| crystal | space group | system | theory | remark | specific surface energy [J/m^2] |
|---|---|---|---|---|---|
| Co5Ru11 | P4/mmm | (101) slab | r²SCAN | - | 2.29 |
| La5Pb3 | P63/mcm | (10-12) slab | DFT-LDA | - | 0.85 |
| BeAl2SiN4 | I-42m | (111) surface | r2SCAN+rVV10 | may be polar | 3.47 |
| Ag2CdGeTeSe3 | P1 | (010) slab | r2SCAN+rVV10 | may be polar | 0.43 |
| Nd2PtO4 | Cmce | (100) slab | r²SCAN | - | 1.43 |
| HfTi2AlN | Cmcm | (010) slab | r²SCAN | - | 2.30 |
| BaPtGe3 | I4mm | (111) slab | r²SCAN | - | 0.84 |
| Ga2VO4 | Imma | (011) slab | r2SCAN+U+rVV10 | - | 1.21 |
| Sn7W8TcO32 | C2 | (11-1) slab | r²SCAN | - | 0.40 |
| Nb5B6 | Cmmm | (010) surface | r²SCAN | - | 3.36 |
| Zr2CoAs | P21/m | (012) slab | r²SCAN | - | 1.49 |
| MnCoAl5 | P4/mmm | (113) surface | r²SCAN | - | 1.48 |